First-principles data

r2SCAN run on La2Ir2Pt2P3 (I-4m2) finished: average Bader charge of La = 1.66 e, average Bader charge of Ir = -0.44 e, average Bader charge of Pt = -0.75 e, average Bader charge of P = -0.31 e
r2SCAN shifted to the HSE06 gap run on HfNp3O12Rb2 (#166) finished: n_⊥c (λ = 589 nm) = 2.06, refractive index at 589 nm for light polarized along c = 2.04
r2SCAN+rVV10 run on Gd2TeS2 (P-3m1) finished: average spin moment m_s per Gd site including the moments it induces = 7 μ_B
r2SCAN+rVV10 run on C10H12O14Y2 (P-1) finished: single-crystal elastic constant C44 = 14.4 GPa, single-crystal elastic constant C55 = 24.2 GPa, single-crystal elastic constant C66 = 15.6 GPa, single-crystal elastic constant C14 = 3.2 GPa, single-crystal elastic constant C15 = 9.3 GPa, single-crystal elastic constant C16 = 8.2 GPa
HSE06 run on C38H30N2O2 (#2) finished: computed minimum direct band gap = 2.94 eV, computed fundamental gap including spin–orbit effects = 2.91 eV
r2SCAN run on AlSiW6 (#200) finished: bulk modulus B = 283 GPa
r2SCAN run on Sc4TiN4 (I4/m) finished: imaginary part of the interband dielectric function at 3 eV = 3.3, imaginary part of the interband dielectric function at 5 eV = 4.4
r2SCAN run on CaCu2La (#11) finished: single-crystal elastic constant C46 = 2.8 GPa
r2SCAN+rVV10 shifted to the HSE06 gap run on C10H13ClN2O4 (#4) finished: refractive index in the long-wavelength limit = 1.72, electronic dielectric constant = 2.95, n at 589 nm = 1.76, long-wavelength birefringence = 0.208, double refraction for 589 nm light = 0.259, constringence = 19
r2SCAN run on GaRhV2 (#139) finished: net magnetization = 0.00 Bohr magnetons per atom
r2SCAN run on Mn4Sc2Si5 (#72) finished: electric field gradient V_zz at Sc = 0.66 ×10²¹ V/m², Sc-site field-gradient asymmetry parameter = 0.17, abs(C_Q) for Sc = 3.49 MHz, highest NQR transition frequency for Sc = 0.746 MHz
r2SCAN run on Mg6PdAg5 (P2/m) finished: small-sphere absorption in water over the 400–700 nm range = 17 μm²/μm³, small-sphere absorption in water over the 700–1350 nm range = 2.0 μm²/μm³
r2SCAN+rVV10 run on Al2Br6OSn (#14), recoil-free γ-ray resonance absorption by tin-119 finished: Sn IS vs. CaSnO3 or SnO2 = 3.95 mm/s, nuclear quadrupole splitting of Sn = 0.88 mm/s, electric field gradient V_zz at Sn = -10.1 ×10²¹ V/m², Sn-site field-gradient asymmetry parameter = 0.55
r2SCAN run on Al4HfNi15 (#123) finished: d ln μ/d ln V of the magnetic moment μ = 1.20, inverse volume compressibility = 201 GPa
r2SCAN run on YNi2Ga3 (P6/mmm) finished: imaginary part of the interband dielectric function at 0.5 eV = 96, imaginary part of the interband dielectric function at 0.75 eV = 54, imaginary part of the interband dielectric function at 1 eV = 34, imaginary part of the interband dielectric function at 1.25 eV = 20, imaginary part of the interband dielectric function at 1.5 eV = 16, imaginary part of the interband dielectric function at 2 eV = 14
r2SCAN run on Mg2Pd6P (Immm) finished: electric field gradient V_zz at Mg = 0.05 ×10²¹ V/m², Mg-site field-gradient asymmetry parameter = 0.78, abs(C_Q) for Mg = 0.223 MHz, highest NQR transition frequency for Mg = 0.061 MHz, electric field gradient V_zz at P = 0.64 ×10²¹ V/m², P-site field-gradient asymmetry parameter = 0.91
r2SCAN run on BaSr3Zn8 (P3m1) finished: per-atom electron population of the occupied Ba(5p) states = 6.0, Ba 5p-band center vs. E_F (occupied states) = -13.88 eV, per-atom electron population of the occupied Zn(3d) states = 10, Zn 3d-band center vs. E_F (occupied states) = -7.29 eV
r2SCAN run on AuCu3Sr2 (#69) finished: small-sphere absorption in water over the 400–700 nm range = 24 μm²/μm³, small-sphere absorption in water over the 700–1350 nm range = 11 μm²/μm³
r2SCAN run on BGa2Ir3Mg3 (#189) finished: atomic volume = 14.0 A^3/atom
r2SCAN run on Al2Hf3Pd3 (#193) finished: per-atom electron population of the occupied Hf(5d) states = 2.9, Hf 5d-band center vs. E_F (occupied states) = -2.36 eV, per-atom electron population of the occupied Pd(4d) states = 9.2, Pd 4d-band center vs. E_F (occupied states) = -4.24 eV, per-atom electron population of the occupied Al(3p) states = 2.4, Al 3p-band center vs. E_F (occupied states) = -3.59 eV
r2SCAN+U run on KNpO4Rb (#107) finished: average Bader volume per Rb atom = 25.4 Å3, average Bader volume per K atom = 20.6 Å3, average Bader volume per Np atom = 13.9 Å3, average Bader volume per O atom = 16.3 Å3
r2SCAN run on GaIn2Ti9 (#123) finished: modulus of rigidity (G) = 34.3 GPa, Young modulus = 92.4 GPa, ν = 0.35, mass per unit volume = 5.59 g/cm^3, inverse volume compressibility = 101 GPa, Ranganathan–Ostoja-Starzewski anisotropy index = 14
r2SCAN run on F7K3Pa (#8) finished: electron DOS effective mass = 28 m_0, conduction band effective density of states N_c at room temperature = 3.7e+21 cm^-3, CB1–CB2 separation within the CBM spin channel = 0.02 eV, energy offset to the CBM of the other spin channel = 0.12 eV, hole DOS mass m_dh = 26 m_0, effective DOS N_v (T = 300 K) = 3.3e+21 cm^-3
r2SCAN+U run on CeCoFe2O6 (#34) finished: atomic volume = 12.0 A^3/atom
r2SCAN run on Al14Mg3O24 (#8) finished: single-crystal elastic constant C44 = 148 GPa, single-crystal elastic constant C55 = 112 GPa, single-crystal elastic constant C66 = 79.1 GPa, single-crystal elastic constant C15 = -11.8 GPa, single-crystal elastic constant C25 = -33.2 GPa, single-crystal elastic constant C35 = 51.7 GPa
r2SCAN shifted to the HSE06 gap run on F6SrTa (#166) finished: n_⊥c (λ = 589 nm) = 1.42, refractive index at 589 nm for light polarized along c = 1.41
r2SCAN+rVV10 run on Ag5Cl12La2 (#2) finished: average Bader charge of Ag = 0.67 e, average Bader charge of La = 2.13 e, average Bader charge of Cl = -0.63 e
r2SCAN run on CuMg2PtSc2Zn2 (#115) finished: hyperbolic bandwidth = 0.00 eV, avg. Im ε_inter for λ from 800 to 2500 nm = 38
HSE06 run on C12H7ClFN3 (#2) finished: computed bandgap energy = 3.27 eV
r2SCAN run on AsIr4La2P3 (#115) finished: average Bader charge of La = 1.60 e, average Bader charge of Ir = -0.61 e, average Bader charge of As = 0.04 e, average Bader charge of P = -0.26 e
r2SCAN run on CoNi2Cu (Pmmm) finished: small-sphere absorption in water over the 400–700 nm range = 15 μm²/μm³, small-sphere absorption in water over the 700–1350 nm range = 3.2 μm²/μm³
r2SCAN run on Cu3Ni (#10) finished: atomic volume = 11.2 A^3/atom